formula  space group  theory  colour CIELAB (L*)  colour CIELAB (a*)  colour CIELAB (b*)  colour CIELAB (C*)
Ca2Cu4AlSi3  P-4m2  DFT (r2SCAN)  74  1  8  8
Cr3Si-type Ti₃Hg  -  DFT (r2SCAN)  82  0.00  9  9
Y₆MgRh₂  Immm, No. 71  DFT (r2SCAN)  80  0.00  4  5
ScRu₂Ge  P4/mmm, No. 123  DFT (r2SCAN)  72  -3  0.00  3